DFT results

Q: What does r2SCAN+U give for Li2FeBr4 (Cmmm)?
A: The minimum Fe–Br interatomic distance is 2.62 angstrom and the minimum Li–Br interatomic distance is 2.71 angstrom.

Task: estimate the r2SCAN meta-GGA result for RbAsO2 (Pbcm).
Answer: minimum As–O interatomic distance 1.69 angstrom and minimum Rb–O interatomic distance 2.84 angstrom

Task: estimate the r2SCAN meta-GGA result for Sc2GaN (R-3m).
Answer: minimum Sc–N interatomic distance 2.23 angstrom and minimum Sc–Ga interatomic distance 2.91 angstrom

Q: What does r2SCAN+rVV10 give for In2Se3 (I4_1md)?
A: The minimum In–Se interatomic distance is 2.53 angstrom.

Q: What does r2SCAN+U+rVV10 give for MnPdO4 (C2/m)?
A: The minimum Mn–O interatomic distance is 1.91 angstrom and the minimum Pd–O interatomic distance is 1.99 angstrom.

Q: What does r2SCAN+rVV10 give for CuHg2GaSe4 (I-42m)?
A: The minimum Cu–Se interatomic distance is 2.41 angstrom, the minimum Ga–Se interatomic distance is 2.43 angstrom and the minimum Hg–Se interatomic distance is 2.65 angstrom.

Q: What does r2SCAN meta-GGA give for LaCu2F6 (C2/m)?
A: The minimum Cu–F interatomic distance is 1.95 angstrom and the minimum La–F interatomic distance is 2.34 angstrom.

Task: estimate the r2SCAN meta-GGA result for Na3AuO2 (P4_2/mnm).
Answer: minimum Au–O interatomic distance 2.00 angstrom and minimum Na–O interatomic distance 2.24 angstrom

Task: estimate the r2SCAN+rVV10 result for TlAgHfCl6 (P-31c).
Answer: minimum Hf–Cl interatomic distance 2.46 angstrom, minimum Ag–Cl interatomic distance 2.74 angstrom and minimum Tl–Cl interatomic distance 3.14 angstrom

Q: What does r2SCAN meta-GGA give for xenotime-type DyAsO4?
A: The minimum As–O interatomic distance is 1.69 angstrom and the minimum Dy–O interatomic distance is 2.30 angstrom.

Q: What does r2SCAN meta-GGA give for BaCeO3 (Imma)?
A: The minimum Ce–O interatomic distance is 2.25 angstrom and the minimum Ba–O interatomic distance is 2.68 angstrom.

Task: estimate the r2SCAN meta-GGA result for BiScO4 (Cmmm).
Answer: minimum Bi–O interatomic distance 2.06 angstrom and minimum Sc–O interatomic distance 2.10 angstrom

Task: estimate the r2SCAN+U result for TaVO4 (P21/c).
Answer: minimum Ta–O interatomic distance 1.97 angstrom and minimum V–O interatomic distance 2.01 angstrom

Q: What does r2SCAN+U give for Li2MnF6 (P-3m1)?
A: The minimum Mn–F interatomic distance is 1.81 angstrom and the minimum Li–F interatomic distance is 1.97 angstrom.

Task: estimate the r2SCAN meta-GGA result for BaAgSF (P4/nmm).
Answer: minimum Ba–F interatomic distance 2.63 angstrom and minimum Ag–S interatomic distance 2.69 angstrom

Q: What does r2SCAN meta-GGA give for Ba2La(CO3)3F (P2_1/m)?
A: The minimum C–O interatomic distance is 1.27 angstrom, the minimum La–F interatomic distance is 2.43 angstrom, the minimum Ba–O interatomic distance is 2.68 angstrom and the minimum Ba–F interatomic distance is 2.72 angstrom.

Q: What does r2SCAN meta-GGA give for YbCu2Si2 (I4/mmm)?
A: The shortest Si–Si distance is 2.33 angstrom, the minimum Cu–Si interatomic distance is 2.37 angstrom and the minimum Yb–Si interatomic distance is 3.03 angstrom.

Q: What does r2SCAN meta-GGA give for famatinite-type Cu3SbSe4?
A: The minimum Cu–Se interatomic distance is 2.40 angstrom and the minimum Sb–Se interatomic distance is 2.61 angstrom.

Task: estimate the r2SCAN+U result for La4Ti9Si4O30 (C2/m).
Answer: minimum Si–O interatomic distance 1.59 angstrom, minimum Ti–O interatomic distance 1.84 angstrom and minimum La–O interatomic distance 2.48 angstrom

Q: What does r2SCAN meta-GGA give for cristobalite-type GeO2 (P4_12_12)?
A: The minimum Ge–O interatomic distance is 1.74 angstrom.

Q: What does r2SCAN+U give for MnCrAsO6 (P4_2nm)?
A: The minimum As–O interatomic distance is 1.83 angstrom, the minimum Mn–O interatomic distance is 1.88 angstrom and the minimum Cr–O interatomic distance is 1.94 angstrom.

Task: estimate the r2SCAN meta-GGA result for CdSnF6 (R-3).
Answer: minimum Sn–F interatomic distance 1.97 angstrom and minimum Cd–F interatomic distance 2.23 angstrom

Q: What does r2SCAN meta-GGA give for La(SeO4)F (C2/m)?
A: The minimum Se–O interatomic distance is 1.62 angstrom and the minimum La–F interatomic distance is 2.32 angstrom.

Task: estimate the r2SCAN meta-GGA result for Sr6MgRu2O12 (C2/m).
Answer: minimum Ru–O interatomic distance 1.88 angstrom, minimum Mg–O interatomic distance 2.01 angstrom and minimum Sr–O interatomic distance 2.39 angstrom